DFT results

the reaction SiH2N(CH3)2* → N(CH3)2* + SiH2* on Mo/Si-terminated tetragonal MoSi2(110) was studied in rev-vdW-DF2, where its N-Si distance in the transition state (breaking bond) equals 2.63 Å, its magnitude of the transition state's imaginary frequency (rigid slab) equals 94 cm-1, its net Bader charge on the adsorbate in the transition state equals -0.85 e and its zero-point correction to the forward barrier equals -0.08 eV.